ZnSnN₂ (zinc tin nitride) [P6̄m2, #187], (112̄0) surface plane, 5.4 Å film; PBEsol; density of states within about 0.2 eV of the Fermi energy 0.313 states/eV per atom
Ti₄CN(100) surface [Cmmm, #65], 7.1 Å film; PBEsol; density of states within about 0.2 eV of the Fermi energy 1.012 states/eV per atom
HfTi₃(110) surface [Pmmm, #47], 4.9 Å film; PBE; density of states within about 0.2 eV of the Fermi energy 1.793 states/eV per atom
KIn₂Ga₂(100) surface [I4/mmm, #139], 4.6 Å film; r2SCAN (remark: doubtful); density of states within about 0.2 eV of the Fermi energy 0.462 states/eV per atom
CdSnP2 [R3m]; PBEsol+D3(BJ); density of states within about 0.2 eV of the Fermi energy 0.154 states/eV per atom; mean magnitude of the group velocity on the Fermi surface 3.435 10⁵ m/s
LaIrSi₃(100) surface [I4mm, #107], 4.3 Å film; RPBE; density of states within about 0.2 eV of the Fermi energy 0.651 states/eV per atom
rock-salt lutetium bismuthide(001) surface, 15.3 Å film; r2SCAN; density of states within about 0.2 eV of the Fermi energy 0.082 states/eV per atom
TaMn(100) surface [Cmmm, #65], 9.6 Å film; PBE; density of states within about 0.2 eV of the Fermi energy 0.841 states/eV per atom; degree of spin polarisation around EF 0.49 %; max. atomic spin moment ms 3.530 μ_B
tetrataenite (FeNi); PW91; density of states within about 0.2 eV of the Fermi energy 0.619 states/eV per atom; mean magnitude of the group velocity on the Fermi surface 4.573 10⁵ m/s; degree of spin polarisation around EF -29.06 %; max. atomic spin moment ms 2.555 μ_B [measured: Fe0.5Ni0.5 (alloy, Fm-3m): ordered moment 2.54 μB (single crystal, for Fe, 300 K, disordered, neutron scattering)]
Ge₃C(112̄0) surface [P3m1, #156], 3.6 Å film; LDA; density of states within about 0.2 eV of the Fermi energy 0.191 states/eV per atom
Ir (iridium), (001) surface plane, 15.3 Å film; PBE; density of states within about 0.2 eV of the Fermi energy 1.041 states/eV per atom
AlNbN₂ [R3̄m, #166]; PBEsol; density of states within about 0.2 eV of the Fermi energy 0.231 states/eV per atom